Calculated properties

silicon on the carbon site near the interface of nitrided SiO2 on 4H-SiC(11-20) (on the 4H-SiC side, 6.8 Å from interface 2, site with 4 Si nearest neighbors) was studied in r2SCAN (remark: one site in one model; the same calculation in HSE06 missed its lab check), where its thermodynamic charge-state transition energy (+1/0) measured from the valence band top of 4H-SiC equals 0.07 eV.